According to PBE0-D3(BJ)//ωB97X-D3(BJ), the dipolar dissociation (DD) channel e⁻ + SeOF3 → O⁻ + [SeF3]⁺ + e⁻ (gas phase) (remark: not checked against measurements) has a reaction threshold energy from thermochemistry at 0 K of 10.15 eV. At the transition-state theory on r2SCAN+rVV10 (no better than guessing on published processes) level, the initial uptake of tricarbonyl(2,3-dimethylbutadiene)ruthenium with no inhibitor on bare Mo(110) against SiOCH (modelled by methylated amorphous SiO2 with 2.8 Si-CH3 and 1.4 OH per nm²) (p_precursor = 10 Pa) (remark: this method missed its lab check on sticking probabilities; first steps on ideal surfaces, not a film's selectivity; one patch of a glass that a learned potential made; the slab may have a lower form; this approach missed its lab check on selectivity; uptake on Mo(110) may be too high; uptake on SiOCH may be too low) shows a log10 of the Mo(110)/SiOCH uptake rate ratio at 150 °C of 13.3.